{"formula": "an isolated pair of neutral Mo and In atoms", "case": "lowest electronic state found, head-on collision, by centre-of-mass energy", "xc": "scalar-relativistic ωB97M-V", "remark": "not checked against measurements", "distance of closest approach at 1000 eV [angstrom]": 0.700, "distance of closest approach at 3000 eV [angstrom]": 0.4981}
{"formula": "C", "sg": "#227", "case": "interstitial iron diffusion, path: the lowest for long-range travel, charge +1", "xc": "PBEsol", "remark": "the same calculation in r2SCAN missed its lab check", "activation volume for migration (positive when the barrier increases with pressure) [Å3]": 1.4, "dE_m/dε for in-plane biaxial strain, (001) plane (ε > 0 in tension, min. over orientations) [meV/%]": -137, "dE_m/dε for in-plane biaxial strain, (001) plane (ε > 0 in tension, max. over orientations) [meV/%]": -36, "minimum strain derivative of the migration barrier over orientations, uniaxial stress along [110] (tensile strain positive) [meV/%]": -91, "highest change in migration barrier per unit tensile strain over all orientations, uniaxial stress along [110] [meV/%]": 56}
{"formula": "the aqueous equilibrium [Fe(C6H5O2)(H2O)4]²⁺ ⇌ [Fe(C6H4O2)(H2O)4]⁺ + H⁺", "case": "ligand, in any protonation state: catecholate", "xc": "PBE0-D3(BJ)/SMD//B3LYP-D4 with no outer waters and a literature proton hydration energy", "remark": "the same calculation in ωB97M-V/SMD missed its lab check; the method's mean absolute error on like measurements is 4.1 log units; a ligand is largely a radical, so the oxidation state is only formal", "pK_a at 25 °C": -4.9}
{"formula": "gas-phase protolysis Ni(CH2CHCH2)Cp + HCOOH → Ni(CH2CHCH2)(HCOO) + CpH", "xc": "ωB97X-D3(BJ)", "r_Ni–O (new bond in product 1) [angstrom]": 1.97, "Mayer bond order of the new Ni-O bond in the first product": 0.99, "Ni Hirshfeld charge (first product) [e]": 0.18, "interatomic distance R(H-C) of the newly created bond in the second product [angstrom]": 1.11, "Mayer's bond order for the new hydrogen-carbon bond in the second-listed product": 0.92}
{"formula": "tungsten silicide (W5Si3)", "sg": "#140", "xc": "RPBE + Boltzmann transport", "remark": "the same calculation in r2SCAN missed its lab check; the mean free path is too short for Boltzmann transport to be reliable", "ρph along the a axis at 373 K [μΩ-cm]": 67.6, "ρc(373 K), phonon-limited [μΩ-cm]": 81.9, "average electrical resistivity over crystal directions at 373 K, phonon scattering only [μΩ-cm]": 71.8}
{"formula": "tetragonal (P42/nmc) Hf0.5Zr0.5O2 co-doped with Y on 3.12% and Ga on 3.12% of the cation sites, with compensating vacancies on 1.56% of the O sites", "case": "fully relaxed, single Hf15Zr15YGaO63 SQS", "xc": "PBEsol", "remark": "not checked against measurements", "computed band-gap energy (counting any defect levels) [eV]": 4.11}
{"formula": "otherwise H-saturated Si(110) surface", "case": "band of the antisymmetric stretch of H bonded to two Si (one mode per cell) at the reacting site after the step SiH2Cl* → SiH* + HCl(g) (at two bonded surface atoms (Ge-SiH2Cl and Ge-H)), cell area 1.3 nm²", "xc": "rev-vdW-DF2", "remark": "the product may have lower forms", "harmonic vibrational frequency [cm-1]": 1553}
{"formula": "5-layer stack of WSe2 in AbA CaC AcA BaB AbA stacking", "case": "stacking order: bottom → top, anions: uppercase", "xc": "optB86b-vdW", "remark": "not checked against measurements", "in-plane lattice parameter a constrained to the monolayer value [angstrom]": 3.297, "interlayer binding energy Eb per interface [meV Å⁻²]": 25.13, "potential step ΔV (upper minus lower vacuum) [mV]": 101.5, "perpendicular 2D polarization P⊥ (positive from bottom to top) [pC/m]": 0.899}
{"formula": "surface reaction SiHBr(a) → SiH(a) + Br(a) on the Si termination of hexagonal MoSi2(10-11)", "xc": "harmonic transition-state theory on RPBE//rev-vdW-DF2", "log10(kf/s⁻¹) at 200 °C": 8.5, "log10(kf/s⁻¹) at 300 °C": 9.2, "log10(kf/s⁻¹) at 400 °C": 9.7}
{"formula": "amorphous Al2O3 with 7.2 OH per nm², carrying the product of O-H* + RuO4 → O-RuO3(OH)*", "case": "reaction RuO3(OH)* + H2 → (RuO3(OH)·H2)* (with its H-H bond parted), 1.11 nm² supercell, gas pressure 10 Pa", "xc": "transition-state theory on HSE06-D3(BJ)//r2SCAN+rVV10", "remark": "not checked against measurements; its electronic state is in doubt; one patch of a glass that a learned potential made; the slab has a lower form", "log10 of the net rate per site in s⁻¹ at 150 °C, for this reaction in the absence of competing ones": 2.3, "log10 of the net rate per site in s⁻¹ at 250 °C, for this reaction in the absence of competing ones": 2.5, "log10 of the net rate per site in s⁻¹ at 350 °C, for this reaction in the absence of competing ones": 2.6, "log10 of the net rate per site in s⁻¹ at 450 °C, for this reaction in the absence of competing ones": 2.6}
{"formula": "pyrrole adsorbed on bare Ir(111)", "case": "intact molecule, surface coverage 0.98 nm^-2", "xc": "r2SCAN+rVV10", "surface deformation energy [eV]": 0.56, "E(adsorbate in adsorbed geometry) − E(relaxed free adsorbate) [eV]": 1.62, "interaction energy of adsorbate and substrate frozen in their adsorbed geometries [eV]": -4.27, "ΔEc,nl on adsorption (nonlocal dispersion term) [eV]": -0.64}
{"formula": "oxygen interstitial defect in a-In-Zn-O, In/Zn = 2/1", "case": "site-averaged value", "xc": "DD-PBE0", "remark": "a learned potential made the glass; not checked against measurements, and a related check on crystals missed", "trap depth Ec − Et (2−/0) [eV]": 0.84, "trap level Et − Ev (2−/0) [eV]": 1.73}